DFT results

Within HSE06 hybrid DFT, calcite-type ZnCO3 is found to have a calculated lowest direct bandgap of 6.72 eV.
Within Boltzmann equation in r2SCAN, NaDyO2 [C2/c] is found to have a proportion of κL due to wave-like phonon tunnelling at room temperature (Boltzmann equation, r2SCAN) of 8.00 %, a max-to-min anisotropy ratio of the phonon thermal conductivity at room temperature from r²SCAN BTE calculations of 1.44, a smallest principal value of the lattice thermal conductivity tensor at room temperature from the Boltzmann transport equation with r²SCAN of 4.11 W/m·K, a mean phonon Γ/ω (r2SCAN, 300 K) of 2.3 % and a lattice thermal conductivity (κxx + κyy + κzz)/3 at room temperature (r2SCAN, BTE) of 4.89 W/m·K.
Within r2SCANh, MnVO4 [C2/c] is found to have a calculated lowest direct bandgap of 2.24 eV, a density of 3.91 g/cm³ and an energy relative to competing phases of -7 meV per atom.
K5Li3Ti8O8(AsO4)8 [P1] was studied in r2SCANh, where its formation energy per atom equals -2.35 eV/atom.
Within r2SCAN meta-GGA, Ba2Ga2O5 [Pbca] is found to have a magnetic moment per atom of 0.00 μB per atom.
Within Boltzmann equation in r2SCAN+rVV10, Si2Se [Cmcm] (temperature: 300, grain: 1) is found to have a mean phonon Γ/ω at room temperature (r2SCAN BTE) of 0.63 % and a proportion of κL due to wave-like phonon tunnelling at room temperature (Boltzmann equation, r2SCAN) of 0.27 %.
Ba2S3 [I41md] was studied in r2SCAN meta-GGA, where its B0 equals 37 GPa.
Within Boltzmann equation in r2SCAN+rVV10, LaHBr2 [P63/mmc] is found to have a proportion of κL due to wave-like phonon tunnelling at room temperature (Boltzmann equation, r2SCAN) of 0.69 %, a max-to-min anisotropy ratio of the phonon thermal conductivity at room temperature from r²SCAN BTE calculations of 7.29, a smallest principal value of the lattice thermal conductivity tensor at room temperature from the Boltzmann transport equation with r²SCAN of 1.22 W/m·K, a mean phonon Γ/ω at room temperature (r2SCAN BTE) of 0.98 % and a lattice thermal conductivity (κxx + κyy + κzz)/3 at room temperature (r2SCAN, BTE) of 6.34 W/m·K.
The (001) surface of Lu2O2(O2) [C2/m] was studied in r2SCAN meta-GGA, where its specific surface energy equals 1.19 J m⁻².
a (010)-oriented Sc3Ni2Si3 surface [Cmcm] (nonmagnetic calculation) was studied in r2SCAN meta-GGA, where its specific surface energy equals 1.31 J m⁻².
In experiments on WTe2 (orthorhombic, Pmn21), the density is 9.43 g/cm³ (298 K). 2H-WTe2 [P63/mmc] was studied in vdW-DF-cx, where its density equals 9.81 g/cm³ and its energy relative to competing phases equals 22 meV per atom.
Within r2SCAN meta-GGA, Ta5Ga2Sn [Fmmm] is found to have a magnetic moment per atom of 0.00 μB per atom.
Within r2SCAN+rVV10, BiSe2 [C2/m] is found to have a formation energy per atom of -0.35 eV/atom.
Within DFT (PBEsol), the (100) surface of CdBeS2 [Pna21] is found to have a specific surface energy of 0.49 J m⁻².
Li3Bi5(PO4)6 [P1] was studied in HSE06 hybrid DFT, where its calculated lowest direct bandgap equals 5.72 eV.
Within r2SCANh, wolframite InTaO4 is found to have a calculated VBM–CBM gap of 5.18 eV.
Na2TiTeO6 [R3] was studied in the Bethe-Salpeter equation (on r2SCAN's bands, from G0W0's gap), where its calculated optical gap (first bright exciton, based on the G₀W₀ band gap) equals 4.22 eV.
Within r2SCAN meta-GGA, Fe5Co [Cmmm] is found to have a max. atomic moment of 2.89 μ_B, a Js of 2.53 T, a magnitude of the spin polarization at the Fermi level of 53 % and a min(E_non-FM) − EFM of 123 meV per magnetic atom.
Within HSE06 hybrid DFT, Zn4Se3S [R3m] is found to have a calculated lowest direct bandgap of 2.53 eV.
Na2Ti6O13 [C2/m] was studied in r2SCAN meta-GGA, where its BTE-calculated LTC along the a axis at room temperature using r2SCAN equals 1.26 W/m·K, its κL along b at room temperature (r2SCAN, phonon BTE) equals 2.54 W/m·K, its lattice contribution to the c-axis thermal conductivity at room temperature from Boltzmann transport theory at the r2SCAN level equals 2.27 W/m·K, its Λ at κ_cum/κL = 0.5 (r2SCAN phonon BTE, 300 K) equals 1.4 nm, its directionally averaged lattice thermal conductivity κl at room temperature for a monoisotopic composition (Peierls–Boltzmann equation, r2SCAN) equals 2.04 W/m·K and its relative weight of four-phonon processes in the scattering of heat-conducting phonons at room temperature (r2SCAN Boltzmann transport) equals 18.0 %.
Within r2SCAN meta-GGA, Ca2CuNiN2 [Pmmm] is found to have a density of 4.29 g/cm³, an energy relative to competing phases of 2 meV per atom, a cohesive energy of 4.42 eV/atom and a DOS at EF of 0.22 per eV per atom.
In3VO6 [R-3] was studied in r2SCAN+U, with PBEsol+U's ε∞, where its highest phonon frequency at Γ with the non-analytical term correction equals 663 1/cm and its greatest of the three principal refractive indices equals 2.32.
ScCrO3 [Ibca] (temperature: 300) was studied in Boltzmann equation in PET-OMat, on a structure that the potential relaxed and DFT didn't, where its direction-averaged lattice thermal conductivity at room temperature from the phonon BTE with a machine-learning interatomic potential equals 15.84 W/m·K, its lattice thermal conductivity (LTC) along the highest-LTC direction, MLFF-based BTE, 300 K equals 17.24 W/m·K, its LTC in the most thermally resistive direction at room temperature from the phonon Boltzmann equation with MLIP force constants equals 14.64 W/m·K, its lattice thermal conductivity anisotropy ratio κ_max/κ_min at room temperature (BTE, machine-learned potential) equals 1.18, its orientation-averaged phonon thermal conductivity at room temperature excluding phonon-isotope scattering (BTE with MLIP force constants) equals 15.88 W/m·K and its phonon ⟨Γ/ω⟩ at room temperature (MLIP, BTE) equals 0.94 %.
Experiment gives MoSi2 (I4/mmm) a density of 6.3 g/cm³ (tetragonal C11, directly measured). α-MoSi2 [I4/mmm] was studied in r2SCAN+rVV10, where its density equals 6.33 g/cm³, its energy relative to competing phases equals -158 meV per atom, its cohesive energy equals 5.71 eV/atom and its DOS at EF equals 0.07 per eV per atom.